1. Sn$_4$Ge$_4$Se$_5$Te$_3$ (Pm), 2D form, 1 layer thick: rev-vdW-DF2 (remark: doubtful: the cells may differ in a second way, such as a distortion that only some of them made, so their differences needn't come from the stated change) hole mass (harmonic mean over directions) 0.141 m_e
2. Na$_2$FrP (Pmmn): DFT-r2SCAN hole mass (harmonic mean over directions) 1.214 m_e
3. Bi2Sb4Se9 (P-1): r2SCAN+D3(BJ) hole mass (harmonic mean over directions) 0.224 m_e, energy of mixing from Bi2Se3 and Sb2Se3 in the R-3m structure -1.678 meV/atom
4. Sn$_2$S$_3$Se (P$\bar{1}$), 2D form, layer count 2: PBEsol+D3(BJ) (remark: doubtful) hole mass (harmonic mean over directions) 0.461 m_e
5. HfZn$_2$GeO$_6$ (R3): rMS-RPBEl hole mass (harmonic mean over directions) 1.339 m_e, energy of mixing from ZnGeO3 and ZnHfO3 in the R-3 structure 30.76 meV/atom
6. CsAcSSe (R3m): sX-LDA (remark: doubtful) hole mass (harmonic mean over directions) 0.913 m_e
7. W$_2$Se$_3$Te (P2/m): rVV10 hole mass (harmonic mean over directions) 1.022 m_e, shear modulus (Hill average) 31.46 GPa, Young's modulus (Hill average) 77.35 GPa, Poisson's ratio (Hill average) 0.230
8. CaHgI2 (No. 166): DFT-r2SCAN (remark: doubtful: it relaxed to a cell whose proportions differ from the given one's by over 8%) hole mass (harmonic mean over directions) 2.582 m_e
9. SrLi$_4$As$_2$ (R$\bar{3}$m): SCAN hole mass (harmonic mean over directions) 0.390 m_e
10. Zn$_2$Mg$_3$CdTe$_6$ (Cm): DFT (LDA) hole mass (harmonic mean over directions) 0.323 m_e
11. Cs2Rb3CuSb2 (R3m): DFT-r2SCAN (remark: doubtful) hole mass (harmonic mean over directions) 1.172 m_e
12. SnSSe (C2/m): r2SCAN+D3(BJ) (remark: doubtful) hole mass (harmonic mean over directions) 0.482 m_e
13. Ca$_4$O$_3$F$_2$ (C2/m): DFT (LDA) (remark: doubtful) hole mass (harmonic mean over directions) 1.510 m_e
14. BeZn3SeTe3 (Cm): vdW-DF3-opt1 hole mass (harmonic mean over directions) 0.278 m_e
15. Cu2HgSnSe2S2 (Fmm2): DFT-HSE06 hole mass (harmonic mean over directions) 0.852 m_e, energy of mixing from Cu2HgSnSe4 and Cu2HgSnS4 in the I-42m structure 6.404 meV/atom
16. SiSe (Cmc2$_1$), 2D form, layer count 3: rVV10 hole mass (harmonic mean over directions) 1.383 m_e
17. B$_4$PN$_3$ (Imm2): r2SCAN+rVV10 hole mass (harmonic mean over directions) 0.788 m_e
18. ZnCaAsCl (R$\bar{3}$m), 2D form, 1 layer thick: rVV10 hole mass (harmonic mean over directions) 0.204 m_e
19. PtSe$_2$Br$_2$ (C2/m): optB88-vdW hole mass (harmonic mean over directions) 0.658 m_e
20. Ga$_2$Ba$_2$O$_5$ (C2/m): DFT-r2SCAN (remark: doubtful) hole mass (harmonic mean over directions) 1.409 m_e
21. Ag6AsPO6 (R3): DFT-PBEsol hole mass (harmonic mean over directions) 0.918 m_e, energy of mixing from Ag3AsO3 and Ag3PO3 in the R3c structure 6.001 meV/atom
22. Mg$_2$SrF$_6$ (P$\bar{3}$1m): DFT-PBEsol (remark: doubtful) hole mass (harmonic mean over directions) 5.708 m_e
23. Li2BaSiSTe3 (Cm): HSE12s hole mass (harmonic mean over directions) 0.559 m_e
24. ZnAg$_2$Br$_4$ (P$\bar{4}$2m): DFT-PBEsol hole mass (harmonic mean over directions) 0.794 m_e, shear modulus (Hill average) 5.00 GPa, Young's modulus (Hill average) 13.60 GPa, elastic constant C11 21.50 GPa, elastic constant C12 10.62 GPa, elastic constant C13 16.08 GPa
25. Ni$_2$PtPdHf$_4$Si$_4$ (Pm): DFT-HSE06 hole mass (harmonic mean over directions) 0.542 m_e, shear modulus (Hill average) 81.63 GPa, Young's modulus (Hill average) 210.0 GPa, energy of mixing from Hf2PtNiSi2 and Hf2PdNiSi2 in the R3m structure 0.354 meV/atom, Poisson's ratio (Hill average) 0.287, longitudinal speed of sound in a polycrystal 5.220 km/s
26. Mo$_2$WSn$_2$S$_{10}$ (Cm): r2SCAN+D3(BJ)-ATM hole mass (harmonic mean over directions) 0.372 m_e
27. ScLuLa$_2$O$_6$ (P$\bar{6}$m2): r2SCAN+D3(BJ)-ATM (remark: doubtful) hole mass (harmonic mean over directions) 2.207 m_e
28. Ca3PbMo2O10 (Pmm2): rev-vdW-DF2 (remark: doubtful: two programs disagree under rev-vdW-DF2) hole mass (harmonic mean over directions) 2.352 m_e
29. BiBaLi (P6$_3$/mmc): vdW-DF-cx hole mass (harmonic mean over directions) 0.116 m_e, shear modulus (Hill average) 23.52 GPa, Young's modulus (Hill average) 55.57 GPa, elastic constant C11 68.79 GPa, elastic constant C12 11.82 GPa
30. Ga$_4$InAsSb$_4$ (Imm2): DFT-r2SCAN hole mass (harmonic mean over directions) 0.053 m_e
31. Pt$_2$OCl$_2$ (I4$_1$/amd): DFT-r2SCAN hole mass (harmonic mean over directions) 1.614 m_e
32. CsBrF6 (R-3m): DFT-r2SCAN (remark: doubtful) hole mass (harmonic mean over directions) 3.107 m_e